According to HSE06, the (10-10) Cd5S2Se4Zn surface (No. 157) (12.6 Å thick film) has a calculated minimum vertical band gap of 2.393 eV.